Simulation summary

Formula	Space group	System	Theory	Remark	Energy relative to the Pmn21 order [meV/atom]
MgZnO2	Cm	Cm order with 54% unlike pairs	PBE+U	doubtful: it includes the strain energy of another functional's geometry	-0.512
Ge2SSe	P21/m	-	WC	doubtful: it includes the strain energy of another functional's geometry	-0.525
As2GaIn	Pmm2	-	DFT (r2SCAN)	-	7.617
GeO4Si	P21/c	-	HSE06+D3(BJ)	doubtful: it includes the strain energy of another functional's geometry	-7.916
AlAs2Ga	Pmc21	-	DFT-PBE	-	0.666